Calculated properties

formula; space group; method; interband ε2 (3 eV); interband ε2 (5 eV)
TiTa₂Al₂; P4/mbm; r2SCAN meta-GGA; 14; 9.1